Calculated properties

## α-cristobalite SiO$_{2}$(101) with a single-silanol density of 4.9 nm⁻², band of the N-C stretch of CH2 bonded to C and N (mixed with the N-C stretch of CH3 bonded to N; the higher in wavenumber of 2 such; one mode per cell) at the reacting site after the step O-H* + Hf(NEtMe)4 → O-Hf(NEtMe)3* + HNEtMe, in-plane cell area of 1.6 nm²
r2SCAN+rVV10 results
remark: the product may have lower forms
mean length of the bonds involved in the stretch: 1.459 angstrom
longitudinal Cartesian force constant between the bonded atoms: 18.0 eV/Å²
contribution of the assigned motion to the band: 40 %